Calculated properties

Q: What does ωB97X-D3(BJ) give for the reactant complex of the gas-phase ligand exchange MoCp2Cl2 + AlCl3 → MoCpCl3 + AlCpCl2 (singlet) (remark: spin-contaminated)?
A: The d(Al–C) for the bond formed by the reaction is 3.67 Å and the Mayer bond order of the new Al–C bond made by the reaction is 0.00.

Q: What does ωB97X-D3(BJ) give for the gas-phase ligand exchange AlH(CH3)2 + Si(CH3)3(N(CH3)2) → AlH(N(CH3)2)(CH3) + Si(CH3)4?
A: The r(Al–C) of the reacting bond in the first reactant is 1.95 Å, the Al–C Mayer bond order in the first reactant (reacting bond) is 1.06, the Al partial charge in the first reactant (Hirshfeld scheme) is 0.55 e, the Si–N bond length (reacting bond, second reactant) is 1.74 Å, the Mayer bond index for the Si-N bond that reacts in the second reactant is 1.07 and the charge on the silicon centre in the second reactant by Hirshfeld partitioning is 0.41 e.

Task: estimate the ωB97X-D3(BJ) result for the transition state of the gas-phase protolysis Al(C2H5)3 + CH3C(O)OH → Al(CH3C(O)O)(C2H5)2 + C2H6 (singlet path).
Answer: bond-breaking Al···C distance 2.10 Å, bond order (Mayer) of the Al–C bond undergoing cleavage 0.69, bond-breaking H···O distance 1.16 Å, bond order (Mayer) of the H–O bond undergoing cleavage 0.57, distance between the Al and O atoms of the bond being made 1.89 Å and Al–O Mayer bond order (forming bond) 0.63

Q: What does ωB97X-D3(BJ) give for the transition state of the gas-phase ligand exchange Ti(CH3)Cl3 + Al(C2H5)3 → Ti(C2H5)Cl3 + Al(C2H5)2(CH3) (singlet path, step 1 of 2)?
A: The d(Al–C) for the bond formed by the reaction is 2.63 Å and the Mayer bond order of the new Al–C bond made by the reaction is 0.14.